Simulation summary

the CuAl/6H-SiC(000-1) metal-semiconductor junction was studied in r2SCAN with HSE06 band edges (remark: this method failed its lab check), where its electron barrier equals 2.26 eV and its hole barrier equals 0.65 eV.
Within r2SCAN+rVV10 with HSE06 band edges, P6/mmm NdGa2(10-12) on P-4m2 Ga2AsP(100) [zincblende (110)] (remark: this method failed a lab check: a barrier's change between two metals on one substrate; 4f levels left out) is found to have an electron barrier of 1.10 eV and a hole barrier of 0.66 eV.
Within r2SCAN with hybrid band edges, amorphous Y0.9Be0.1O1.45 on GaN (remark: a learned potential made the glass; this method failed a lab check: barrier for electrons) is found to have an electron barrier of 1.273 eV.
a HfSi(001) [Pnma] contact on CaGe2O5(100) [P-1] was studied in r2SCAN+rVV10 with HSE06 band edges (remark: this method failed a lab check: a barrier's change between two metals on one substrate), where its electron barrier equals 1.04 eV and its hole barrier equals 3.63 eV.
Within r2SCAN+rVV10 with HSE06 band edges, Pm-3n Nb3Sn(100) on P21 HfZrO4(001) [ferroelectric hafnia (100)] (remark: this method failed a lab check: a barrier's change between two metals on one substrate) is found to have an electron barrier of 1.12 eV and a hole barrier of 4.60 eV.
Within r2SCAN+rVV10 with HSE06 band edges, I4/mmm NbPd3(001) on I-42d CuInS2(101) (remark: this method failed a lab check: a barrier's change between two metals on one substrate) is found to have an electron barrier of 0.32 eV and a hole barrier of 0.87 eV.
a ZrNi3(10-10) [P63/mmc] contact on AlGaAs2(100) [P-4m2] [zincblende (110)] was studied in r2SCAN+rVV10 with HSE06 band edges (remark: this method failed a lab check: a barrier's change between two metals on one substrate), where its electron barrier equals 0.86 eV and its hole barrier equals 0.89 eV.
Within r2SCAN+rVV10 with HSE06 band edges, a Mo5Si3(110) [I4/mcm] contact on InP(110) [F-43m] (remark: this method failed a lab check: a barrier's change between two metals on one substrate) is found to have an electron barrier of 0.50 eV and a hole barrier of 0.88 eV.